1. HfO2 (hafnium oxide) (space group P42/nmc), Co_Hf, chemical potentials referenced to the elemental phases: rev-vdW-DF2 with HSE06 band edges (remark: not checked against measurements) formation energy with Fermi level in mid gap 7.75 eV, most stable charge with Fermi level in mid gap -2 e
2. amorphous InZnO_x (In/Zn = 1/1), Zn atom (neighbours O at 1.92, 1.94 and 1.95 Å; H at 1.65 Å; nearest metal In at 2.90 Å; 1.65 Å from the defect) at an O vacancy holding one H (charge +1; as H on metal; the missing O was bonded to 3 In and 1 Zn; nearest metals Zn at 1.8 Å, In at 2.2 Å, In at 2.3 Å, In at 2.8 Å and In at 2.9 Å): r²SCAN (remark: not checked against measurements; a learned potential made the glass; without the cell's charged background, about 0.2 eV higher per unit of positive charge; with the core hole its sign may differ) initial-state Zn 1s binding-energy shift (relative to its element's mean in the defect-free film) 0.95 eV, initial-state Zn 1s binding-energy shift (relative to the same atom without the defect) 0.75 eV
3. α-quartz silica, P_Si-C_O, M_tot = 0 μ_B at q = +3, M_tot = 1 μ_B at q = +2: r²SCAN (remark: one charge is never the lowest (negative U); the pair isn't bound at some charges; an unsure charge correction; such values missed their lab check) relaxation energy (charge +3, from the geometry of charge +2) 1.62 eV, relaxation energy (charge +2, from the geometry of charge +3) 2.76 eV
4. bare amorphous Al2O3, surface Al atom (bonded to 3 O, and to Br of the adsorbate; 0.1 Å below the adsorbate-free surface's top heavy atom) beside reacted HBr (split into Br (on Al) and H (on O)), coverage 0.90 per nm²: r2SCAN ΔSCF on r2SCAN+rVV10 geometries (remark: its lab check passed, but had no case like this; one small patch, and a learned potential made the glass; other products may be lower) core-level Al 2p3/2 binding-energy shift (relative to the substrate's own line) -0.10 eV, initial-state part of the Al 2p3/2 shift (relative to the substrate's own line) -0.26 eV, final-state (screening) part of the Al 2p3/2 shift (relative to the substrate's own line) 0.16 eV